First-principles data

gas-phase dissociative attachment (e + Sn(O2CH) → O2CH + Sn⁻) by CCSD(T)//ωB97X-D3(BJ) (remark: not checked against measurements) → reaction threshold energy from thermochemistry at 0 K 2.97 eV
clean Mo(110), C atom (in CH3Al; bonded to 3 H and Al) of reacted AlHMe2 (split into CH3Al (on Mo), H (on Mo) and CH3 (on Mo)), adsorbate coverage of 0.89 per nm² by r²SCAN ΔSCF on r²SCAN+rVV10 geometries (remark: not checked against measurements; other products may be lower; a charge-transfer final state, so the main line may lie higher) → core-level C 1s binding-energy shift (relative to C bonded to 3 H and Al in gaseous AlHMe2, after adding the adsorbate-free surface's work function) -1.73 eV, final-state (screening) part of the C 1s shift (relative to C bonded to 3 H and Al in gaseous AlHMe2, after adding the adsorbate-free surface's work function) -2.16 eV
SiH2F adsorbed on the Ru (0001) facet by rev-vdW-DF2 (remark: this method missed its lab check; some starts fell apart, so it may be short-lived) → formation energy (gas-phase references: HF, SiH4, H2) -3.60 eV
polar orthorhombic (Pca21) Hf0.5Zr0.5O2 with Nb on 12.5% of the cation sites and N on 6.25% of the anion sites, stress-free, one quasi-random Hf14Zr14Nb4O60N4 cell, lowest unconstrained path found for polarization reversal in 32 formula units by r²SCAN+rVV10 → V/N_cation at the transition state 33.37 Å3, computed Eg (at the transition state) 3.0 eV
amorphous In-Ga-Zn-O (In:Ga:Zn = 5:1:3), O atom (bonded to 2 In and 2 Zn; 3.79 Å from the defect) at an O vacancy (charge +2; the missing O was bonded to 1 Ga and 2 Zn; nearest metals Zn at 2.4 Å, Ga at 2.5 Å, Zn at 2.7 Å, Zn at 3.0 Å and Zn at 3.4 Å) by LAK on r²SCAN geometries (remark: such values missed their lab check; a learned potential made the glass; includes a lasting rearrangement of the glass; the sign means little, as η is near 1) → ¹⁷O quadrupole coupling constant (C_Q) -0.94 MHz
Ti at the Σ5 (310)[001] symmetric tilt grain boundary in fcc Ir, one solute atom per 0.94 nm² by DFT (PBEsol) (remark: the same calculation in r2SCAN missed its lab check) → E_seg at the most favorable segregation site, relative to a substitutional site in bulk Ir (negative if bound) -0.22 eV
an O vacancy in amorphous In2O3, 180-atom sample no. 5 by HISS (remark: a learned potential made the glass; not checked against measurements) → thermodynamic (+2/0) level measured downwards from the conduction band minimum, with the site optimized separately for each charge state -0.50 eV
amorphous In-Ga-Zn-O (In:Ga:Zn = 5:1:6), O atom (bonded to 2 In and 1 Zn at 1.90 to 2.16 Å), non-defective cell, melt-quench realization 3 by HSE06 on r²SCAN geometries (remark: such values missed their lab check; a learned potential made the glass) → ¹⁷O quadrupole coupling constant (C_Q) 4.72 MHz
tetragonal (P42/nmc) HfO2 with Gd on 6.25% of the cation sites and compensating vacancies on 1.56% of the O sites, clamped to the polar phase's (001) plane at -3% biaxial strain, in its own lowest orientation, one quasi-random Hf30Gd2O63 cell by DFT (PBEsol) (remark: the same calculation in r2SCAN+rVV10 missed its lab check) → average clamped static dielectric constant 42.1, out-of-plane static dielectric constant at fixed strain, with the fourfold axis along the film normal 20.6, lowest principal static κ at fixed strain 20.5, middle principal static relative permittivity at fixed strain 51.1, largest principal low-frequency dielectric constant, clamped (fixed strain) 54.6
oxygen outdiffusion at the copper (110) surface, 1.8 O atoms/nm², from the lowest-energy site at a depth of 2.15–4.3 Å to the lowest-energy site within 2.15 Å below the surface by rev-vdW-DF2 → overall ΔE‡ (no ZPE correction) 0.39 eV, ZPE correction to Ea -0.01 eV, preexponential factor A at 300 °C 6e+12 s⁻¹
adsorbed aluminum cluster of 2 atoms on clean monoclinic HfO2(-111), lowest-energy 3D or upright configuration by r²SCAN+rVV10 (remark: the heaped form may be barely stable, or a saddle) → shortest Al-Al bond length in the cluster 2.70 angstrom, closest contact with a surface O atom 1.90 angstrom, net Bader charge of the cluster 0.76 e, net Hirshfeld spin moment of the cluster 0.0 Bohr magnetons, binding energy of the cluster to the surface, relative to the free cluster in the same frozen geometry (positive if bound) 2.53 eV
amorphous-phase InGaZnO4, O atom (bonded to 1 In and 2 Ga; 3.87 Å from the defect) at interstitial H (charge -1; as a hydroxyl; nearest metals Ga at 2.4 Å, Ga at 2.6 Å, Zn at 2.9 Å, In at 2.9 Å and Zn at 3.0 Å) by LAK on r²SCAN geometries (remark: such values missed their lab check; a learned potential made the glass; it may ionize in a larger cell; metals trap two of the electrons, and in HSE06 such forms are almost never as stable as charge +1; includes a lasting rearrangement of the glass) → ¹⁷O quadrupole coupling constant (C_Q) 4.93 MHz